Formula; Case; Functional; Minimum C-Rh distance between adsorbate C and surface Rh [Å]
hexafluorobutadiene adsorbed on bare Rh(111); coverage 1.01 per nm², intact; rev-vdW-DF2; 2.04